First-principles data

When Zr4CN (Imma) is calculated with DFT-PBEsol (remark: the magnetic order is undecided), the largest atomic moment is 0.02 μB, the magnetisation is 0.03 T and the size of the spin polarisation at Fermi level is 12 %. When Ra$_{4}$Sb$_{4}$Se$_{11}$ (Pnnm, No. 58) is calculated with r2SCAN+rVV10, the density is 6.22 g/cm³, the energy above competing phases is -9 meV/atom and the cohesive energy is 3.69 eV/atom.